Computed values

r2SCAN+rVV10 predicts that the etch step (*Si)2(*SiF)SnF + F2(g) → (*Si)(*SiF)SnF2 + *SiF (F2 breaking the Sn-Si back bond; Sn in place of the reacting Si atom) on fluorine-passivated Si(100)-2×1 surface with one fluorine atom on each dimer atom (supercell cross-section 1.18 nm²) has a length of the new Sn-F bond in the product of 1.91 Å and a length of the new Si-F bond in the product of 1.65 Å.